Calculated properties

Q: What does revTPSS give for S2Se2VZr (No. 164) (pressure: 2 GPa)?
A: The highest spin moment of any atom is 1.141 μB.